Compound  Space group  Functional  Remark  Formation energy [eV atom⁻¹]
Na3SeF  Pm-3m  PBEsol+D3  -  -1.83
Ba-Pd-Hg-Ga compound BaPdHgGa  R3m  DFT (LDA)  doubtful: it includes the strain energy of another functional's geometry  -0.52
BiSeO  I4/mmm  DFT (r2SCAN)  -  -0.85
Rh3Si (rhodium silicide)  I4/mcm  hybrid DFT (HSE06)  doubtful: it includes the strain energy of another functional's geometry  -0.66
Ac2YTl3Te6 (actinium yttrium thallium telluride)  C2/m  DFT (r2SCAN)  -  -1.32
GaAl3As2PSb  Cm  DFT (r2SCAN)  -  -0.49
PdPt2As2 (palladium platinum arsenide)  R-3m  TPSS  doubtful: it includes the strain energy of another functional's geometry  -0.25
NaAg2AlF6  Fm-3m  PBEsol+D3(BJ)  doubtful: it includes the strain energy of another functional's geometry  -2.25
Na2AuCl (sodium gold chloride)  Fm-3m  rSCAN  -  -0.96
Ni-Pt-Au compound Ni3PtAu4  R-3m  DFT-PBEsol  -  0.14
ZrSc5C3 (zirconium scandium carbide)  Cm  r2SCAN+rVV10  -  -0.66
Ni2InF8 (nickel indium fluoride)  C2/m  rVV10  not the ground state; doubtful  -2.01
CaSb (calcium antimonide)  P6_3/mmc  hybrid DFT (HSE06)  doubtful: it includes the strain energy of another functional's geometry  -0.99
Lu2S (lutetium sulfide)  P4/nmm  LAK  -  -1.35
Mg2CdZnTe4  R3m  DFT (r2SCAN)  -  -0.63
Ti-Fe-Cr compound TiFe2Cr  P4/mmm  DFT (r2SCAN)  doubtful  0.10
Pb3Cd2S5  R-3m  rMS-RPBEl  doubtful: it includes the strain energy of another functional's geometry  -0.40
Lu2AlInO6 (lutetium aluminum indium oxide)  P2_1/c  r2SCAN+rVV10  -  -3.25
AgAl3As2Te2  P-4m2  PET-OMAD-S (machine-learned potential)  -  -0.33
PtIr3Ge2Si2  Amm2  SevenNet-0 (machine-learned potential)  -  -0.45
Ag-Sn compound AgSn4  I4/mmm  vdW-DF-cx  -  -0.02
Cd4HgS2Se3  R3m  hybrid DFT (HSE06)  -  -0.68
V-Ir-Al compound V6IrAl  Pm-3  hybrid DFT (HSE06)  -  -0.42
LaWN2 (lanthanum tungsten nitride)  P4/mmm  DFT (LDA)  -  -1.38
Ta2Ti5  I4/mmm  rMS-RPBEl  -  0.10
LiNbO3-type ZnSnO3  R3c  DFT-PBEsol  -  -1.60
Au-In-Bi compound AuInBi  P6_3mc  DFT-PBEsol  -  -0.07
LuLaO2 (lutetium lanthanum oxide)  R-3m  MS0  doubtful: it includes the strain energy of another functional's geometry  -3.01
AlRhF6 (aluminum rhodium fluoride)  R-3  DFT (LDA)  doubtful: it includes the strain energy of another functional's geometry  -2.70
ZrNiGe (zirconium nickel germanide)  P6_3mc  DFT-PBEsol  -  -0.85
Y2GeMoO8  I-4  hybrid DFT (HSE06)  -  -2.74
GePb5C2  P3m1  hybrid DFT (HSE06)  -  0.85